Calculations on Pt on Ga's site in zinc-blende GaAs (F-43m) (charge -2, spin 1/2, about Cs symmetry, nucleus: As with 3 Ga at 2.40 to 2.43 Å and 1 Pt at 2.41 Å, 2.41 Å from the atom with the most spin, mean of 2 alike) with r2SCAN on HSE06 geometries yield a ⁷⁵As nuclear quadrupole coupling constant of -61.1 MHz and a Voronoi atomic spin population ρ of 0.043 electrons.